According to ωB97M-V//r2SCAN+rVV10, H2 adsorbed on hydroxylated α-Al2O3(0001), with 15.3 bridging OH per nm² (coverage 0.73 per nm², intact) (remark: not checked against measurements) has an adsorption energy (negative if bound) of -0.09 eV.
According to HSE06-D3//r2SCAN+rVV10, ScCp3 adsorbed on α-cristobalite SiO2(101) with 4.9 single silanols per nm² (coverage 0.61 per nm², intact) (remark: the same calculation in r2SCAN+rVV10 missed its lab check; partly dissociated, with a bond stretched by over 18%) has an adsorption energy (negative if bound) of -1.34 eV.
At the RPBE-D3//r2SCAN+rVV10 level, ClF3 adsorbed on hydroxylated monoclinic HfO2(-111), with 2.3 terminal OH and 2.3 bridging OH per nm² (coverage 0.76 per nm², intact) (remark: not checked against measurements; partly dissociated, with a bond stretched by over 18%; at best metastable, as a reacted form is lower in r2SCAN+rVV10) shows an adsorption energy (negative if bound) of -1.45 eV.
At the r2SCAN+rVV10//rev-vdW-DF2 level, PF3 adsorbed on Ru(0001) with an P precoverage of 5.9 nm⁻² (lateral cell area: 1.02 nm²) (remark: the same calculation in rev-vdW-DF2 missed its lab check on clean surfaces; the surface itself rearranges; an adsorbed state may be short-lived) shows an adsorption energy (negative if bound) of -1.82 eV and a change in adsorption energy from the clean surface (positive if weaker) of 0.42 eV.